Q: What does HSE06 give for Au substituting for Co (site 5 of 6) in Ir3Co11 (P-6m2) (9.09% Au)?
A: The density of states within about 0.4 eV of the Fermi level is 0.366 states/eV per atom, the spin polarisation near the Fermi level is -26.45 %, the net spin moment of the cell is 22.57 μB and the largest spin moment on one atom is 2.370 μB.

Q: What does PBEsol give for lanthanum at the barium position (LaBa) (site 2 of 2) in Ba2SiTe4 (P2_1/m) (1 in every 8 substituted)?
A: The substitution energy is 0.82 eV.

Task: estimate the PET-OMat-S (machine-learned potential) result for the neutral gallium vacancy (VGa) in PtAuGa2 (P-3m1) (36-atom simulation cell, with respect to the elemental phases).
Answer: formation energy 1.42 eV

Task: estimate the BLYP+SOC result for zinc at the aluminum position (ZnAl) (site 1 of 4) in NiCu3Al2 (P3m1) (25% Zn-doped).
Answer: largest spin moment on one atom 0.076 μB and largest orbital moment on one atom, in size 0.011 μB

Task: estimate the r2SCAN result for the neutral tin vacancy (VSn) (next to 2 Se and 4 Te) in Sn2Ge5Se3Te4 (P1) (28-atom simulation cell, with respect to the elemental phases).
Answer: formation energy 0.77 eV

Task: estimate the r2SCAN result for Cd3Hg2S4Se (100) (I-4m2) (6.3 Å slab).
Answer: ionization energy 5.64 eV

Measurements on bulk Al2Se3 (wurtzite, P63mc) find a band gap of 3.1 eV (298 K).
Q: What does BLYP give for the (110) facet of Al2Se3 (aluminum selenide) (Imm2) (18.1 Å slab)?
A: The computed band gap is 2.26 eV.

Q: What does HSE12s give for a neutral indium-on-antimony antisite defect (InSb) in In3SbSe2 (I4/mmm) (cell size N_atoms = 30)?
A: The density of states within about 0.4 eV of the Fermi level is 0.270 states/eV per atom.

Q: What does r2SCAN give for NbWAl6 (010) (C2/m) (3.9 Å slab)?
A: The mean distance to the nearest neighbour is 2.604 Å, the distance between the film's outermost nuclei is 2.000 Å and the shortest distance between two atoms is 2.548 Å.

Q: What does PBEsol give for a neutral native nitrogen interstitial (N_{i}) in Sc5InN6 (Pmmm) (48-atom simulation cell, with respect to the elemental phases)?
A: The formation energy is 3.51 eV.

Q: What does PBEsol give for a neutral gallium-on-tellurium antisite defect (GaTe) in a sheet of HgGaTeI (cell size N_atoms = 36)?
A: The net spin moment of the cell is 0.994 μB and the largest spin moment on one atom is 0.123 μB.

Task: estimate the PBEsol result for HgP2 (Cm) (remark: doubtful: it relaxed to a cell whose proportions differ from the given one's by over 8%).
Answer: bulk modulus 32 GPa

Q: What does PBEsol give for Hf3Pt2Ag3 (P-62m)?
A: The elastic constant C33 is 187.2 GPa, the elastic constant C44 is 63.43 GPa, the highest zone-centre vibration of the computed cell is 163.7 cm⁻¹, the Poisson's ratio (Hill average) is 0.330, the longitudinal speed of sound in a polycrystal is 3.961 km/s and the transverse speed of sound in a polycrystal is 1.994 km/s.

Q: What does TPSSh give for nitrogen at the oxygen position (NO) (site 1 of 3) in åkermanite-type Sr2CuSi2O7 (7.14% N-doped) (remark: doubtful)?
A: The computed widest gap near the Fermi level is 2.159 eV.

Task: estimate the HSE06 result for indium at the aluminum position (InAl) in Ga3AlSb4 (C222_1) (1 in every 4 substituted).
Answer: computed widest gap near the Fermi level 0.905 eV and computed gap between filled and empty levels 0.905 eV

Experiment gives bulk Co0.3333TiS2 (alloy) a band gap of 0 eV (a metal, no gap).
Q: What does r2SCAN give for the (11-20) surface of Ti3CoS6 (R-3) (11.5 Å film)?
A: The computed band gap is 0.00 eV.

Q: What does optB86b-vdW give for Ti2Ni3Cu (11-20) (P-3m1) (8.3 Å slab)?
A: The work function is 4.35 eV.

Task: estimate the r2SCAN+D3(BJ) result for Al substituting for Ta (site 1 of 2) in 4Hb-TaS2 (P63/mmc) (1 in 12).
Answer: substitution energy 0.81 eV

Task: estimate the r2SCAN result for the (110) surface of Pt3Ni (Pmmm) (8.8 Å film).
Answer: computed band gap 0.00 eV

Q: What does LDA give for LaCr4Al8 (C2/m)?
A: The density of states within about 0.4 eV of the Fermi level is 0.844 states/eV per atom, the spin polarisation near the Fermi level is -3.53 % and the largest spin moment on one atom is 0.404 μB.

Task: estimate the PBEsol result for Zr2Pd3NiAl2 (11-20) (P3m1) (4.2 Å slab).
Answer: density of states within about 0.2 eV of the Fermi level 0.838 states/eV per atom

Task: estimate the rVV10 result for an atomically thin sheet of TaNbAgS4 (P3m1) (N = 2 layers).
Answer: cleavage energy 0.49 J/m²

Task: estimate the HSE06 result for Sc2SnN (11-20) (P6_3/mmc) (4.9 Å slab) (remark: doubtful: it includes the strain energy of another functional's geometry).
Answer: surface energy 1.51 J/m²

Q: What does SOGGA give for MgZn2O3 (110) (C222_1) (12.9 Å slab) (remark: doubtful: it includes the strain energy of another functional's geometry)?
A: The surface energy is 1.79 J/m².

Q: What does HSE06 give for AgSbSe3 (100) (C2/m) (13.6 Å slab)?
A: The computed band gap is 0.00 eV.

Task: estimate the r2SCAN+rVV10 result for sulfur at the selenium position (SSe) (site 3 of 4) in Mn3Se4Te2 (P3m1) (1 in every 16 substituted).
Answer: lattice constant a 3.660 Å, lattice constant c 17.42 Å, mean distance from the doped site to its 3 nearest neighbours 2.392 Å and change in volume per atom -0.607 %

Q: What does PBEsol give for a (110) film of InP (about 10 Å thick, with As for the outermost P)?
A: The electron affinity is 4.07 eV.

Q: What does PBEsol give for sulfur at the oxygen position (SO) (3-fold site) in Gd7O12 (R-3) (1 in every 24 substituted)?
A: The mean distance from the doped site to its 3 nearest neighbours is 1.555 Å and the change in volume per atom is 5.958 %.

Q: What does r2SCAN give for TaRuAu (100) (I4mm) (13.2 Å slab)?
A: The mean distance to the nearest neighbour is 2.604 Å, the distance between the film's outermost nuclei is 11.86 Å and the shortest distance between two atoms is 2.412 Å.

Task: estimate the LDA result for selenium at the sulfur position (SeS) in La3Bi2S (P-3m1) (1 in every 4 substituted) (remark: doubtful: it includes the strain energy of another functional's geometry).
Answer: substitution energy 0.42 eV

Task: estimate the r2SCAN result for the neutral cesium vacancy (VCs) in Cs2Li2ThSe4 (C2/m) (27-atom simulation cell, with respect to the elemental phases).
Answer: formation energy 3.65 eV

Q: What does r2SCAN give for Y4SiPTe2 (P2/m)?
A: The lattice constant a is 7.244 Å, the lattice constant b is 4.182 Å and the lattice constant c is 7.460 Å.